First-principles data

Within r²SCAN+rVV10, the reaction Si-O + CH3OH → Si-OCH3 + H-O of one molecule with one Si-O bond in Si32C16O48H32 supercell representing OSG (SiCOH) with one CH2 bridge per three oxygen bridges (after reaction at a typical Si–O bond with length 1.62 Å and Si–O–Si angle 143°, attacked Si initially having 3 O and 1 C neighbors, leaving O having 2 Si) (remark: the glass is a bond-switching model; other bonds change too) is found to have a distance from the attacked Si to the leaving O of 2.72 Å, a distance from the attacked Si to the molecule's O of 1.68 Å, a distance from the molecule's O to the transferred H of 3.32 Å and a distance from the leaving O to the transferred H of 0.96 Å.

Within r²SCAN+rVV10, the reaction Si-O + CH3OH → Si-OCH3 + H-O of one molecule with one Si-O bond in amorphous SiO2 with one OH group to six Si (modelled as Si36O75H6) (at one 1.61 Å bond picked for a low product, with the attacked Si bonded to 4 O, and the leaving O to 2 Si at an angle of 141° to the bond, in the product) (remark: the glass is a bond-switching model) is found to have a distance from the attacked Si to the leaving O of 3.23 Å, a distance from the attacked Si to the molecule's O of 1.62 Å, a distance from the molecule's O to the transferred H of 3.12 Å and a distance from the leaving O to the transferred H of 0.97 Å.

Within r²SCAN+rVV10, the reaction Si-O + H2S → Si-SH + H-O of one molecule with one Si-O bond in fluorosilicate glass (SiOF) with 7% F (modelled as Si36F8O68) (at one 1.63 Å bond picked for a low product, with the attacked Si bonded to 4 O, and the leaving O to 2 Si at an angle of 128° to the bond, with the molecule beside it, before it reacts) (remark: the glass is a bond-switching model) is found to have a distance from the attacked Si to the leaving O of 1.63 Å, a distance from the attacked Si to the molecule's S of 3.77 Å, a distance from the molecule's S to the transferred H of 1.33 Å and a distance from the leaving O to the transferred H of 3.48 Å.

The reaction Si-O + H2S → Si-SH + H-O of one molecule with one Si-O bond in porous organosilicate glass (SiCOH) with a CH3:Si ratio of 2:3 (Si27C18O45H54 model) (single typical site, bond length 1.61 Å, target Si coordination: 4 O, leaving O coordination: 2 Si, bond angle at O: 149°, molecule alongside but not yet reacted) was studied in r²SCAN+rVV10 (remark: the glass is a bond-switching model), where its distance from the attacked Si to the leaving O equals 1.61 Å, its distance from the attacked Si to the molecule's S equals 5.12 Å, its distance from the molecule's S to the transferred H equals 1.34 Å and its distance from the leaving O to the transferred H equals 3.70 Å.